{"formula": "Cs₃Ag₂Cl", "sg": "P4/mmm", "xc": "rev-vdW-DF2", "ΔEf [eV atom⁻¹]": -0.68}
{"formula": "Ti₄AlSnC₂", "sg": "P6̄m2", "xc": "r2SCAN+SOC", "ΔEf [eV atom⁻¹]": -0.83}
{"formula": "LaSeBr", "sg": "P4/nmm", "xc": "r2SCAN+D3(BJ)-ATM", "ΔEf [eV atom⁻¹]": -2.34}
{"formula": "ordered Cd₀.₅Hg₀.₅S", "sg": "Cm", "xc": "N12", "ΔEf [eV atom⁻¹]": -0.32}
{"formula": "palladium monosilicide", "sg": "P4/nmm", "measured": "PdSi (Pnma): formation enthalpy -57.7 kJ/mol (298 K)", "xc": "r2SCAN", "ΔEf [eV atom⁻¹]": -0.45}
{"formula": "HfSn₂GeO₈", "sg": "Imm2", "xc": "LAK", "remark": "doubtful: it includes the strain energy of another functional's geometry", "ΔEf [eV atom⁻¹]": -2.42}
{"formula": "Mg₂Cd₂Zn₂Se₃S₃", "sg": "P1", "xc": "SevenNet-l3i5 (machine-learned potential)", "ΔEf [eV atom⁻¹]": -0.90}
{"formula": "Sn₄Ge₇Si", "sg": "P3m1", "xc": "MS2", "remark": "doubtful: it includes the strain energy of another functional's geometry", "ΔEf [eV atom⁻¹]": 0.11}
{"formula": "CaYAuAg", "sg": "F4̄3m", "xc": "LDA", "ΔEf [eV atom⁻¹]": -0.62}
{"formula": "Sc₂InN₃", "sg": "C2/m", "xc": "r2SCAN", "ΔEf [eV atom⁻¹]": -1.41}
{"formula": "NbNS", "sg": "Immm", "xc": "PBEsol", "ΔEf [eV atom⁻¹]": -0.78}
{"formula": "Ba₂MgSeO₆", "sg": "Fm3̄m", "xc": "HSE06", "ΔEf [eV atom⁻¹]": -2.11}
{"formula": "La₆Sn₃O₂", "sg": "I4/mmm", "xc": "HSE06", "ΔEf [eV atom⁻¹]": -1.64}
{"formula": "CdSrMgMoO6", "sg": "F-43m", "xc": "r2SCAN", "ΔEf [eV atom⁻¹]": -2.32}
{"formula": "VW₃CN₃", "sg": "P3m1", "xc": "BLYP", "remark": "doubtful: it includes the strain energy of another functional's geometry", "ΔEf [eV atom⁻¹]": -0.40}
{"formula": "CaIrRuSi2", "sg": "I-4m2", "xc": "RPA@r2SCAN", "ΔEf [eV atom⁻¹]": -0.79}
{"formula": "SrAl₂Te₄", "sg": "I422", "xc": "WC", "remark": "doubtful: it includes the strain energy of another functional's geometry", "ΔEf [eV atom⁻¹]": -0.80}
{"formula": "CGeSi₃", "sg": "R3m", "xc": "HSE06", "ΔEf [eV atom⁻¹]": 0.39}
{"formula": "C₅Si₃", "sg": "Amm2", "xc": "PBEsol", "ΔEf [eV atom⁻¹]": 0.75}
{"formula": "RbMg4Sb3", "sg": "P4/mmm", "xc": "vdW-DF2", "ΔEf [eV atom⁻¹]": -0.55}
{"formula": "rutile titania", "measured": "formation enthalpy -912 kJ/mol (rutile, 298 K)", "xc": "PBEsol", "ΔEf [eV atom⁻¹]": -3.14}
{"formula": "LiCd₂AlS₄", "sg": "I4̄2m", "xc": "AM05", "ΔEf [eV atom⁻¹]": -0.89}
{"formula": "K₂AgOBr", "sg": "P4/mmm", "xc": "GAM", "ΔEf [eV atom⁻¹]": -1.06}
{"formula": "Ga3Al2AsN2P2", "sg": "Cm", "xc": "AM05", "remark": "doubtful: it includes the strain energy of another functional's geometry", "ΔEf [eV atom⁻¹]": -0.41}
{"formula": "Na₃BiS₄", "sg": "I4̄3m", "xc": "PET-MAD-S 1.6+D3(BJ) (machine-learned potential)", "ΔEf [eV atom⁻¹]": -0.89}
{"formula": "HfTa₂W₃", "sg": "Cmm2", "xc": "r2SCAN+SOC", "ΔEf [eV atom⁻¹]": 0.07}
{"formula": "Ta₃Ti₃CN₂", "sg": "P3m1", "xc": "r2SCAN", "ΔEf [eV atom⁻¹]": -1.09}
{"formula": "ZrTa₂NbB₄", "sg": "Pmm2", "xc": "HSE06", "remark": "doubtful: it includes the strain energy of another functional's geometry", "ΔEf [eV atom⁻¹]": -0.90}
{"formula": "HfCoP", "sg": "P-62m", "xc": "MACE-MPA-0 (machine-learned potential)", "ΔEf [eV atom⁻¹]": -1.05}
{"formula": "ordered Ga₀.₅Al₀.₅N", "sg": "P3m1", "xc": "BLYP", "remark": "doubtful: it includes the strain energy of another functional's geometry", "ΔEf [eV atom⁻¹]": -0.93}
{"formula": "strontium aluminum niobate", "sg": "P4/mmm", "xc": "r2SCAN+rVV10", "ΔEf [eV atom⁻¹]": -3.30}
{"formula": "Ti₂Ru", "sg": "P3̄m1", "xc": "MS-B86bl", "remark": "doubtful: it includes the strain energy of another functional's geometry", "ΔEf [eV atom⁻¹]": -0.51}